Calculated properties

r2SCAN+U+rVV10 predicts that LiWCl6 (P1) has an average Bader volume of Li of 3.5 Å³, an average Bader volume of W of 11.7 Å³ and an average Bader volume of Cl of 28.7 Å³.
r2SCAN+rVV10 predicts that Ba3Bi2 (I-42d) has an average Bader volume of Ba of 33.7 Å³ and an average Bader volume of Bi of 61.6 Å³.